Calculated properties

ωB97M-V/SMD//B3LYP-D4 with 12 explicit outer waters and a learned potential's vibrations run on aqueous conversion of [Ce(C3H5O3)(H2O)7]²⁺ (tricapped trigonal prismatic, doublet, ligand bound by 1 alcohol OH and 1 carboxyl O, protonated at coordinated alcohol O) to [Ce(C3H5O3)(H2O)8]²⁺ (capped square antiprismatic, doublet, ligand bound by 1 carboxyl O, protonated at alcohol O), balanced by liquid water; ligand, in any protonation state: L-lactate (remark: not checked against measurements; unsure by about 10 kJ/mol) finished: ΔG⦵ at 25 °C = 18.0 kJ mol⁻¹